First-principles data

## CsCl-type silver monofluoride, (001) plane strained biaxially by -1%
SCAN results
E_strained − E_unstrained: 1.335 meV/atom
avg. in-plane stress (+ = tension): -1.099 GPa

## nickel monotelluride, nanosheet, ε_biax = +1.2% in plane
PET-OMat-S (machine-learned potential) results
E_strained − E_unstrained: 1.452 meV/atom
mean normal membrane stress (tension positive): 0.590 N/m